Calculated properties

Q: What does r2SCAN give for the (001) surface of Sc4Te4Se [I4/m]?
A: The surface energy σ is 0.3 J m-2.

Q: What does r2SCAN give for a (112̄6)-oriented surface of ordered Mg₀.₈Hg₀.₂S [R3m] (remark: may be polar)?
A: The surface energy σ is 0.8 J m-2.

Task: estimate the r2SCAN result for the (12-35) surface of Ba4SrZr5O15 [R-3m].
Answer: surface energy σ 1.4 J m-2

Task: estimate the r2SCAN result for a (110)-oriented surface of AlGaZnO₄ [Imma] (remark: may be polar).
Answer: surface energy σ 2.0 J m-2

Q: What does r2SCAN give for a (101)-oriented surface of Zn₁₂Sm [I4/mmm]?
A: The surface energy σ is 1.1 J m-2.

Q: What does r2SCAN give for the (130) surface of CsNdCuTe3 [Cmcm]?
A: The surface energy σ is 0.2 J m-2.

Task: estimate the r2SCAN result for a (310)-oriented surface of Ir₂Mn [Cmcm].
Answer: surface energy σ 2.3 J m-2

Task: estimate the r2SCAN result for the (131) surface of Sc2WRu3 [Cmmm].
Answer: surface energy σ 2.4 J m-2

Q: What does r2SCAN give for the (310) surface of Fe8Co2Si [C2/m]?
A: The surface energy σ is 2.6 J m-2.

Task: estimate the r2SCAN result for a (211)-oriented surface of Sn₁₆InBe₁₅P₃₂ [P4̄].
Answer: surface energy σ 0.9 J m-2

Q: What does r2SCAN give for the (210) surface of KSrTbWO6 [F-43m]?
A: The surface energy σ is 1.2 J m-2.

Q: What does r2SCAN give for a (001)-oriented surface of Pd₁₅FeSe₃₂ [P1̄]?
A: The surface energy σ is 0.5 J m-2.